GGA-PBEsol run on AlCo2Ge2 (P-3m1, no. 164) finished: cell volume per atom = 13.2 Å3/atom